DFT results

crystal; symmetry; functional; result
SnTe3; P4/nmm; r2SCAN+rVV10; bulk modulus 49 GPa
Hf2TcIr; Fm-3m, #225; DFT-r2SCAN; "450 nm reflectance 48 %; 550 nm reflectance 54 %; 633 nm reflectance 54 %; 650 nm reflectance 53 %"
LaRh3SnB; Cmcm; DFT-r2SCAN; "unscreened plasma energy of the conduction electrons 2.44 eV; minimum principal-axis bare plasma energy ħω_p,min 1.96 eV; lowest plasmon frequency 8.24 eV; total solar absorptance of an opaque surface 48 %; VLT (10 nm film) 26 %; width of the photon-energy range with hyperbolic dispersion 0.00 eV"
CaAg2Sn; Pmmn, #59; DFT-r2SCAN; V/N 23 Å³ per atom
Ca2InAl; P4/mmm, #123; DFT-r2SCAN; "plasma energy 6.19 eV; root-mean-square Fermi velocity 9.70 ×10⁵ m/s; ρλ 12.7 ×10⁻¹⁶ Ω m²; lowest plasma frequency ωp 6.04 eV; maximum Drude plasma frequency 6.27 eV; resistivity × MFP along the best axis 12.7 ×10⁻¹⁶ Ω m²"
NiPd3As8; R-3, #148; DFT-r2SCAN; "plasma energy 2.17 eV; root-mean-square Fermi velocity 4.46 ×10⁵ m/s; ρλ 48.9 ×10⁻¹⁶ Ω m²; lowest plasma frequency ωp 2.16 eV; maximum Drude plasma frequency 2.18 eV; resistivity × MFP along the best axis 47.9 ×10⁻¹⁶ Ω m²"
Ba2Rh3InSn4; P-4m2; DFT-r2SCAN; "imaginary part of the dielectric constant due to interband transitions at 3 eV 7.5; imaginary part of the dielectric constant due to interband transitions at 5 eV 7.1"
C14H8Br2; C2/c, #15; r2SCAN+rVV10; CBM effective mass 3.50 m₀